According to LDA, the (010) surface of Sn2GeSi [P21/m] (6.4 Å film, hydrogen-capped) has a calculated E_g^dir of 1.356 eV.
At the HSE06 level, a (11-20) slab of As2CsKZn2 [P-3m1] (film thickness 6.3 Å) shows an electron affinity of 2.49 eV.
At the r2SCAN level, a neutral Rh-site vacancy in Au4Mg2Rh [I4/mmm] (28-atom simulation cell, with respect to the elemental phases) shows an E_form of 1.45 eV.
At the r2SCAN level, a neutral N-site vacancy in Hf4N4Zr [I4/m] (36-site supercell) shows a density of electronic states g(E) within roughly 0.4 eV on either side of the Fermi level of 0.367 states/eV per atom.
At the LDA level, the (11-20) surface of In5NP4 [R3m] (6.1 Å film) shows an electron affinity of 4.66 eV.
At the LDA level, a sheet of Hf3TiS6Se2 [Cm] (1 layer) shows an electron affinity of 5.69 eV.
According to r2SCAN, ordered Ba0.5Ca0.5As [P-6m2] (remark: doubtful: the gap is so narrow that the bands may be inverted) has a hole conductivity effective mass (directional harmonic mean) of 0.685 m_e.
According to HSE12, the (110) surface of Sc4PdGa3 [P4/mmm] (4.7 Å film) (remark: doubtful: it includes the strain energy of another functional's geometry) has a surface energy per unit area of 1.33 J/m2.